{"formula": "MgGaF₅", "sg": "C2/c", "xc": "PBEsol", "conduction-band effective mass [m₀]": 0.55}
{"formula": "parawollastonite-type CdSiO₃", "case": "uniaxial strain ∥ [010]: +1%", "xc": "r²SCAN", "conduction-band effective mass [m₀]": 0.39}
{"formula": "PbZrO3", "sg": "R-3c", "case": "+1.5% shear strain between [1-100] and [0001]", "xc": "WC", "conduction-band effective mass [m₀]": 0.36}
{"formula": "O", "sg": "C2/m", "case": "pressure: 3 GPa", "xc": "PBEsol+D3(BJ)", "remark": "doubtful", "conduction-band effective mass [m₀]": 1.35}
{"formula": "CaC₂", "sg": "I4/mmm", "case": "under biaxial strain of -1.2% in the (110) plane", "xc": "GLLB-SC", "remark": "doubtful", "conduction-band effective mass [m₀]": 0.46}
{"formula": "BaAl₂ZrO₆", "sg": "P2₁/c", "case": "under biaxial strain of -2.4% in the (001) plane", "xc": "r²SCAN", "conduction-band effective mass [m₀]": 0.88}
{"formula": "C₁₄H₁₂Br₄", "sg": "P1̄", "case": "pressure: 0.5 GPa", "xc": "rVV10", "conduction-band effective mass [m₀]": 0.91}
{"formula": "CS₂", "sg": "Cmce", "case": "pressure: 3 GPa", "xc": "HSE06+D3(BJ)", "conduction-band effective mass [m₀]": 0.92}
{"formula": "C2H10N2OSe3W", "sg": "P21/c", "case": "on the lattice of C2H10N2OS3W", "xc": "rSCAN", "conduction-band effective mass [m₀]": 2.68}
{"formula": "C₁₀H₃Br₂Cl₂IN₂", "sg": "P1", "xc": "r2SCAN+rVV10", "remark": "doubtful", "conduction-band effective mass [m₀]": 5.45}
{"formula": "Cs₃Au₂I", "sg": "C2/m", "case": "C2/m-type ordering", "xc": "PBEsol", "remark": "doubtful", "conduction-band effective mass [m₀]": 1.02}
{"formula": "LaCsSe₂", "sg": "R3̄m", "xc": "PBEsol+SOC", "conduction-band effective mass [m₀]": 0.54}
{"formula": "C₆H₉N₃S₂", "sg": "P2₁", "xc": "r2SCAN+D3(BJ)-ATM", "conduction-band effective mass [m₀]": 2.76}
{"formula": "Cs₂CuIrCl₆", "sg": "Fm3̄m", "xc": "HSE06", "conduction-band effective mass [m₀]": 0.39}
{"formula": "KO", "sg": "Cmce", "case": "uniaxial strain ∥ [100]: +0.75%", "xc": "PBEsol", "conduction-band effective mass [m₀]": 0.98}
{"formula": "C₆H₆In₂F₂Se₄", "sg": "P1̄", "case": "pressure: 1 GPa", "xc": "r2SCAN+D4", "conduction-band effective mass [m₀]": 0.69}
{"formula": "In₃GaAl₂N₆", "sg": "P1", "xc": "PBEsol", "conduction-band effective mass [m₀]": 0.12}
{"formula": "CAsF₅N₂OS₂", "sg": "P2₁/c", "xc": "r2SCAN+rVV10", "conduction-band effective mass [m₀]": 4.95}
{"formula": "Cd4STe3", "sg": "P-43m", "xc": "TASK", "conduction-band effective mass [m₀]": 0.15}
{"formula": "InSbSSe₂", "sg": "P3m1", "case": "uniaxial strain ∥ [112̄0]: +1%", "xc": "r2SCAN+D3(BJ)", "conduction-band effective mass [m₀]": 0.18}
{"formula": "GaAlSTeSe", "sg": "P1", "case": "under biaxial strain of -1.5% in the (100) plane", "xc": "PBEsol+SOC", "conduction-band effective mass [m₀]": 0.26}
{"formula": "AgCdAlTe₃", "sg": "Cm", "xc": "MS2", "conduction-band effective mass [m₀]": 0.12}
{"formula": "Na₂LiWO₃F₃", "sg": "R3", "xc": "PBEsol", "conduction-band effective mass [m₀]": 3.00}
{"formula": "HfGeO₄", "sg": "Cmmm", "xc": "PBEsol", "conduction-band effective mass [m₀]": 0.34}